Simulation summary

With r²SCAN+U shifted to the HSE06 gap, we obtain for SrZnMnP2O8 (No. 2) a refractive index at 589 nm (at 15° from b) of 1.69, a refractive index at 589 nm (at 26° from c) of 1.70 and a refractive index at 589 nm (at 43° from a) of 1.72.
Calculations on Sc4Mg3Zr (P4/mmm) with DFT (r2SCAN) yield a volume of 23.6 Å³ per atom.
Calculations on Hf7Ca2O16 (No. 148) with DFT (r2SCAN) yield an electron density of states mass of 10 m_e, an effective density of conduction states at 300 K of 8.2e+20 per cm³, a distance to the next conduction band of 0.14 eV, a hole mass of 4.2 m_e, a hole density of states mass of 4.5 m_e and an effective density of valence states at 300 K of 2.4e+20 per cm³.
Calculations on SrB2O2(OH)4 (C2/c) with hybrid DFT (HSE06) yield a calculated band gap of 7.23 eV.
Calculations on PuIBrCl (No. 44) with r²SCAN+rVV10 yield a nearest neighbours (Pu–Cl) of 2.73 Å, a nearest neighbours (Pu–Br) of 2.87 Å and a nearest neighbours (Pu–I) of 3.10 Å.
Calculations on Sr3Zn3Bi (P63/m) with DFT (r2SCAN) yield a permittivity at 633 nm (ε1) of -2.6 and a permittivity at 633 nm (ε2) of 17.
With DFT (r2SCAN), we obtain for Sc3Zn4Sn2 (C2/m) a resistivity times mean free path along worst axis of 22.8 ×10⁻¹⁶ Ω m².
With DFT (r2SCAN), we obtain for AgYSb2 (No. 129) a formation energy of -0.70 eV per atom.